Simulation summary

[r2SCAN+rVV10] tetragonal magnesium lanthanum niobium oxide Mg2LaNbO6 (space group I4/m, tetragonal): conduction-band effective mass = 0.36 m0
[HSE06 hybrid DFT] monoclinic scandium indium yttrium nitride Sc2InY2N5 (space group C2/m, monoclinic): conduction-band effective mass = 0.36 m0
[DFT (PBEsol)] rhombohedral sodium rhodium selenide NaRhSe2 (space group R-3m, rhombohedral): conduction-band effective mass = 0.25 m0
[rev-vdW-DF2] trigonal HgSiSbH (space group P3m1, trigonal): conduction-band effective mass = 0.34 m0
[r2SCAN meta-GGA] rhombohedral barium gold arsenide Ba2AuAs (space group R-3m, rhombohedral): conduction-band effective mass = 0.31 m0
[DFT (PBEsol)] rhombohedral Cs2MgC2O6 (space group R-3m, rhombohedral) (remark: doubtful: it relaxed to a cell whose proportions differ from the given one's by over 8%): conduction-band effective mass = 0.80 m0
[DFT (PBEsol)] monoclinic CsRb2InBr2Cl2 (space group P2/m, monoclinic): conduction-band effective mass = 0.68 m0
[DFT (PBEsol)] tetragonal cadmium zinc sulfide CdZn2S3 (space group I-4m2, tetragonal), (001) biaxial strain, ε∥ = +2.25%, ε⊥ = 0: conduction-band effective mass = 0.14 m0
[HISS] rhombohedral RbCd2BO3BrCl (space group R3, rhombohedral): conduction-band effective mass = 0.51 m0
[DFT (PBEsol)] triclinic CsHgBiBr3Cl3 (space group P1, triclinic) (remark: doubtful: it relaxed to a cell whose proportions differ from the given one's by over 8%): conduction-band effective mass = 0.94 m0
[HSE06 hybrid DFT] rhombohedral titanium ruthenium oxide TiRuO3 (space group R-3, rhombohedral): conduction-band effective mass = 1.19 m0
[optPBE-vdW] orthorhombic Al4P3As (space group Amm2, orthorhombic): conduction-band effective mass = 0.32 m0
[DFT-LDA] orthorhombic aluminium niobate (space group Cmmm, orthorhombic): conduction-band effective mass = 0.84 m0
[MS-B86bl] monoclinic indium aluminum phosphide InAl4P5 (space group Cm, monoclinic) (remark: doubtful): conduction-band effective mass = 0.35 m0
[HLE17] tetragonal barium thallium vanadium oxide Ba2TlVO6 (space group I4/m, tetragonal): conduction-band effective mass = 0.34 m0
[mBEEF] trigonal lithium strontium selenide Li2SrSe2 (space group P-3m1, trigonal): conduction-band effective mass = 0.65 m0
[DFT (PBEsol)] Cd4MgSTe4 (space group R3m): conduction-band effective mass = 0.09 m0
[MS-PBEl] HgCd2S2Se (space group Imm2): conduction-band effective mass = 0.07 m0
[rev-vdW-DF2] tetragonal lithium metathioborate (space group I-42d, tetragonal): conduction-band effective mass = 0.42 m0
[r2SCAN meta-GGA] tetragonal cesium lithium zinc selenide CsLiZnSe2 (space group I-4m2, tetragonal): conduction-band effective mass = 0.23 m0
[rMS-RPBEl] rhombohedral Mg2Cd3STe4 (space group R3m, rhombohedral): conduction-band effective mass = 0.13 m0
[HLE17] rhombohedral MgZn3SeTe3 (space group R3m, rhombohedral): conduction-band effective mass = 0.16 m0
[DFT (PBEsol)] monoclinic calcium zinc oxide Ca2ZnO3 (space group C2/m, monoclinic): conduction-band effective mass = 0.34 m0
[DFT (PBEsol)] orthorhombic Mg4HgSe2Te3 (space group Imm2, orthorhombic): conduction-band effective mass = 0.13 m0
[DFT (PBEsol)] monoclinic MgCu2SiO3Se (space group Cm, monoclinic): conduction-band effective mass = 0.33 m0
[DFT (PBEsol)] Al4GaSb4As (space group Imm2): conduction-band effective mass = 0.09 m0
[r2SCAN+SOC] NaInSTe (space group Cc): conduction-band effective mass = 0.26 m0
[optB88-vdW] tetragonal cesium rubidium tantalum selenide CsRb2TaSe4 (space group I-42m, tetragonal): conduction-band effective mass = 0.85 m0
[PBEsol+SOC] tetragonal rubidium magnesium cadmium arsenide Rb2MgCdAs2 (space group P-4m2, tetragonal) (remark: doubtful: the gap is so narrow that the bands may be inverted): conduction-band effective mass = 0.07 m0
[r2SCAN+SOC] monoclinic lanthanum yttrium thallium telluride LaYTl2Te4 (space group P2/m, monoclinic): conduction-band effective mass = 0.65 m0
[r2SCAN+SOC] NaIn3Sb2Te2 (space group P-4m2) (remark: doubtful: the gap is so narrow that the bands may be inverted): conduction-band effective mass = 0.06 m0
[TM] monoclinic K3Sc3TeSe5 (space group Cm, monoclinic) (remark: doubtful): conduction-band effective mass = 0.65 m0